Calculated properties

* Cu2O containing 10^18 Na atoms/cm³, grown at 880 °C and anion richness 0.8 (0 = anion-poor, 1 = anion-rich): VASP (PBEsol with hybrid band edges) E_A − E_V 0.145 eV, compensating charge density (log10 of the value in cm⁻³) 19.19
* ZrNbSnSb (space group P21): r2SCAN formation energy per atom -0.43 eV atom⁻¹